Computed values

With r2SCAN+rVV10, we obtain for P-3m1 La2O2S(0001) deposited on F-43m AlAs(111)A a work of separation (WoS) of 1.78 J m-2, a shortest nearest-neighbour distance across the interface of 1.85 Å and an interface dipole barrier of -1.93 eV.
Calculations on Pt(111) on Li3PO4(110) (lithiophosphate structure) with r2SCAN+rVV10 yield a vertical distance across the interface of 2.32 Å.
With r2SCAN with hybrid band edges, we obtain for amorphous B2O3 on 4H-SiC (remark: a learned potential made the glass) a valence band offset (hole barrier) of 3.61 eV.
Calculations on Cmcm YSi(001) deposited on Fm-3m TiN(100) with r2SCAN+rVV10 yield a work of separation (WoS) of 1.13 J m-2, a shortest nearest-neighbour distance across the interface of 2.06 Å and a contact potential difference Φ(YSi) − Φ(TiN) of 0.367 eV.
Calculations on Fm-3m Ag(100) on I4mm Pb2ZrTiO6(100) [perovskite (110)], fit 4 with r2SCAN+rVV10 yield a shortest nearest-neighbour distance across the interface of 2.23 Å.
With r²SCAN, we obtain for a (1 0 3)-oriented orthorhombic Ge2 La1 Pt1 surface (Immm) a γ_surf of 1.01 J m-2.
Calculations on Cmcm BaPdS2(010) on I-42d CuInSe2(101), fit 2 with r2SCAN+rVV10 yield a work of separation (WoS) of 0.669 J m-2, a shortest nearest-neighbour distance across the interface of 2.20 Å and an interface dipole barrier of -1.80 eV.
Calculations on R-3c CaCO3(10-14) deposited on Cmce KO(111) with r2SCAN+rVV10 yield a work of separation (WoS) of 0.537 J m-2, a shortest nearest-neighbour distance across the interface of 2.33 Å and an interface dipole barrier of 1.79 eV.
Calculations on SnSe2 on HfS2 with HSE06 with r2SCAN's spin-orbit shift yield a calculated energy gap of HfS2 of 2.01 eV and a calculated energy gap of SnSe2 of 1.45 eV.
Calculations on Im-3m Ta(110) deposited on P3221 SiO2(01-11), fit 4 with r2SCAN+rVV10 yield a shortest nearest-neighbour distance across the interface of 2.11 Å and an interface dipole barrier of 0.650 eV.
Calculations on Cc Cu2SiSe3(010)/P-4m2 CdZnTe2(100) [zincblende (110)] with r2SCAN+rVV10 with HSE06 band edges yield a VBO (Cu2SiSe3 relative to CdZnTe2) of 0.331 eV and a CBO (Cu2SiSe3 relative to CdZnTe2) of 0.215 eV.
With r2SCAN+rVV10 with HSE06 band edges, we obtain for I4/mmm Sr4P2O(001)/Fd-3m Ge(111) a VBO (Sr4P2O relative to Ge) of -1.30 eV and a CBO (Sr4P2O relative to Ge) of -0.0696 eV.